Formula; Symmetry; System; Theory; Theoretical E_g (direct) [eV]; measured
Cs2HgClBr3; Immm; +0.5% biaxial strain in the (100) plane; TASK; 3.012; -
GeTiN2O; I4mm; -; r2SCAN0+SOC; 3.277; -
Rb3At2IBr3Cl3; Cm; -; M11; 7.552; -
ZnTe; P6422; -2.4% uniaxial strain along [1-100], other dimensions held; GW (G0W0@r2SCAN); 1.643; unstrained ZnTe (zinc blende, F-43m): band gap 2.25 eV